Simulation summary

At the PBEsol level, Y₃In₄N₇ (C2/m) shows an atomic volume of 13.3 Å3/atom.

According to PBE, HfZrCN (P4/mmm) has a D(E) averaged from about 0.2 eV below to about 0.2 eV above EF of 0.234 states/eV per atom, a mean Fermi speed of 8.589 10⁵ m/s, a shear modulus (VRH average) of 184.2 GPa, a Young's modulus E in the Hill approximation of 442.6 GPa, an elastic tensor component C11 of 483.6 GPa and an elastic tensor component C12 of 144.1 GPa.